Computed values

amorphous InGaZnO4, In atom (neighbours O at 2.09, 2.17, 2.19, 2.20 and 2.20 Å; nearest metal Zn at 2.89 Å; 2.5 Å from the defect) at an O vacancy (charge +2; the missing O was bonded to 2 In and 1 Ga; nearest metals Ga at 2.4 Å, In at 2.5 Å, In at 2.5 Å, Ga at 3.0 Å and Zn at 3.1 Å) by LAK on r2SCAN geometries (remark: such values missed their lab check, which had only other elements; a learned potential made the glass) => quadrupole coupling C_Q of ¹¹⁵In 269 MHz, field-gradient asymmetry η 0.49